[r²SCAN+rVV10] α-cristobalite SiO₂(101) surface with a coverage of 4.9 Cl/nm², etch step (*O)2SiCl2 + HCl(g) + H2O(g) → (*O)SiCl3 + *OH + H2O(g) (HCl breaking the Si-O back bond, with H2O as the proton's relay; once the site has reacted with 1 HCl), 1.63 nm² cell: newly formed Si–Cl bond distance in the product state = 2.03 Å, newly formed O–H bond distance in the product state = 0.96 Å